Simulation summary

CuHg2InS4 (Pmn21, orthorhombic) by MACE-MPA-0+D3(BJ) (machine-learned potential) => incompressibility 61 GPa
SrAu2ZnSn (F222, orthorhombic), F222 order by PET-OMat-S (machine-learned potential) => incompressibility 56 GPa
Ir2Pb5 (C2/c, monoclinic) by PET-OMat-S (machine-learned potential) => incompressibility 71 GPa
InHf5N4 (C2/m, monoclinic) by PET-OMat-S (machine-learned potential) => incompressibility 175 GPa